Computed values

We ran rev-vdW-DF2 on Y substituting for La (next to 4 Pd and 8 Si) in La2PdSi3 (Fmmm) (1 in 8) and found that its substitutional energy is 0.09 eV. We ran DFT-PBEsol on Cs2AsPS6 (Imm2, no. 44) and found that its hole effective mass (harmonic mean over directions) is 1.208 mₑ, its shear modulus (VRH average) is 4.65 GPa, its Hill Young's modulus EH is 11.92 GPa, its Γ-point frequency of the computational cell's topmost phonon branch is 648.3 cm⁻¹, its energy of mixing ΔE_mix (reference states: CsPS3 and CsAsS3, both in space group Immm) is 1.019 meV/atom and its Poisson's ratio from the Hill-averaged bulk and shear moduli is 0.281. We ran DFT (r2SCAN) on a neutral tellurium vacancy (V(Te)) (5-fold site) in Y2PbTe4 (P-1, no. 2) (35 atoms per supercell) and found that its calculated largest eigenvalue gap in the neighborhood of the Fermi level is 0.671 eV and its calculated energy gap between occupied and unoccupied states is 0.321 eV. When neutral helium in an interstitial position (He(i)) in ScHf3Ir12 (P4/mmm, no. 123) (32-atom supercell, referenced to the pure elements) is calculated with r2SCAN+SOC (remark: doubtful: it includes the strain energy of another functional's geometry), the defect formation energy is 4.40 eV.